DFT results

Compound, System, Theory, Remark, Result
amorphous Zr41Si11N48 with one Zr atom replaced by Ag, averaged over the different sites, RPBE on r2SCAN geometries, not checked against measurements; a learned potential made the glass; some hops differ from the host atom's; some hops don't start from their lowest state; sites were chosen for an easy hop of the host's atom, binding energy to a neighbouring Zr vacancy (positive if they attract) -0.44 eV; activation energy of the vacancy hop relative to Zr's own (barrier difference less binding) -0.91 eV
amorphous Ru50Zr50 with one Zr atom replaced by Hf, averaged over the different sites, r2SCAN meta-GGA, not checked against measurements; a learned potential made the glass; only 1 site gave a value; sites were chosen for an easy hop of the host's atom, binding energy to a neighbouring Zr vacancy (positive if they attract) -0.05 eV; barrier to hop into a neighbouring Zr vacancy 0.40 eV